Simulation summary

According to r²SCAN on HSE06 geometries, B_Si–Si_i in Si-I (charge 0, spin 1/2, about Cs symmetry, nucleus: Si with 4 Si at 2.35 to 2.36 Å, 5.61 Å from the atom with the most spin, mean of 2 alike) (remark: this charge is never the stable one; the isotropic part lacks core polarization) has a ²⁹Si isotropic hf coupling (A_xx + A_yy + A_zz)/3 of -24.2 MHz and a ²⁹Si dipolar hyperfine coupling T (A∥ = a_iso + 2T) of -2.33 MHz. At the HSE06 level, interstitial Si in 4H-SiC [P63mc] (4H polytype, charge +3, spin 1/2, about C3v symmetry, nucleus: Si with 4 C at 1.83 to 2.06 Å and 1 Si at 2.36 Å, 2.36 Å from the atom with the most spin, mean of 3 alike) (remark: this charge is never the stable one; the isotropic part lacks core polarization) shows a ²⁹Si isotropic hf coupling (A_xx + A_yy + A_zz)/3 of -48.9 MHz and a ²⁹Si dipolar hyperfine coupling T (A∥ = a_iso + 2T) of 0.45 MHz.